orthorhombic manganese iron germanide (MnFe₃Ge₈) in C222, +1% uniaxial strain along [010]
functional: DFT (LDA)
magnetic moment per atom: 0.33 μB per atom

hexagonal dinickel germanide (Ni₂Ge) in P6₃/mmc, at 3 GPa
functional: DFT (r2SCAN)
atomic volume: 11.3 Å³/atom

trigonal Cr-Au-Zn compound Cr₃AuZn₂ in P3̄m1
functional: DFT (LDA)
magnetic moment per atom: 1.56 μB per atom

moissanite-6H (silicon carbide), started as P63mc (form 1)
functional: DFT-PBE
calculated smallest valence-to-conduction band gap at the same k-point: 3.121 eV
experiment: SiC (cubic, F-43m): smallest direct gap = 6.0 eV (300 K)